Computed values

| formula | symmetry | theory | result |
|---|---|---|---|
| orthorhombic Cd2MgCaO4 | Cmmm, No. 65 | MACE-MPA-0 (machine-learned potential) | formation energy -2.02 eV per atom |
| rhombohedral Al2Ga3In3Sb8 | R3m, No. 160 | HISS+SOC | computed smallest direct gap 0.391 eV |
| tetragonal Zn2GeSiAs4 | I-42m, No. 121 | GGA-PBEsol | volume 21.8 Å³ per atom |
| trigonal MoHf3Se5Te3 | P3m1, No. 156 | HISS+SOC | density of states within about 0.4 eV of the Fermi level 0.211 states/eV per atom |